Simulation summary

Q: What does r²SCAN+rVV10 give for Cmcm LaRh(111) on I41/amd YVO4(110) (remark: this method failed a lab check: work of separation)?
A: The work of interfacial separation is 1.04 J/m2.

Task: estimate the r²SCAN+rVV10 result for a bcc Mo(110)/double perovskite Ca3WO6(001) junction, coincidence cell 3.
Answer: minimum atom–atom distance between film and substrate 2.01 Å and interface dipole potential 1.44 eV

Task: estimate the DFT-r2SCAN result for MoNiP (space group P-62m).
Answer: work of adhesion on sapphire(0001) (r2SCAN) 1.14 J/m2

Task: estimate the r²SCAN+rVV10 result for a rhombohedral Bi(01-12)/orthorhombic P2O5(100) junction (remark: this method failed a lab check: work of separation).
Answer: work of interfacial separation 0.138 J/m2

Q: What does DFT-r2SCAN give for La2Ni16Ga (space group R3m)?
A: The K0 is 153 GPa.

Q: What does r²SCAN+rVV10 give for a hexagonal Re(0001)/tetragonal ZrO2(101) junction?
A: The minimum atom–atom distance between film and substrate is 2.19 Å and the interface dipole potential is 0.833 eV.

Q: What does dielectric-dependent PBE0 give for amorphous Nb2Si2O9 on 4H-SiC (remark: a learned potential made the glass)?
A: The theoretical insulator band gap is 6.69 eV.

Task: estimate the DFT-r2SCAN result for MgTi4N5 (space group I4/m).
Answer: volume per atom 9.5 Å³/atom

Q: What does r²SCAN+rVV10 give for a cubic CoAl(110)/proustite Ag3AsS3(11-20) junction?
A: The minimum atom–atom distance between film and substrate is 2.16 Å and the interface dipole potential is 0.343 eV.

Q: What does r²SCAN+rVV10 give for a cubic RuAl(110)/tetragonal BaTiO3(100) junction?
A: The minimum atom–atom distance between film and substrate is 1.92 Å and the interface dipole potential is 0.227 eV.

Task: estimate the r²SCAN+rVV10 result for an α-Al(111)/trigonal ZrSe2(0001) junction (remark: this method failed a lab check: work of separation).
Answer: work of interfacial separation 0.570 J/m2

Q: What does r²SCAN+rVV10 give for a hexagonal Ru(0001)/fcc Co(111) junction?
A: The work of interfacial separation is 4.90 J/m2, the minimum atom–atom distance between film and substrate is 2.35 Å and the work function difference (Ru minus Co) is -0.226 eV.